V6Mo3Al2Zn (space group Immm) | LDA (remark: doubtful: it includes the strain energy of another functional's geometry) | mixing energy relative to V2MoAl and V2MoZn in the Fm-3m structure: -1.173 meV atom⁻¹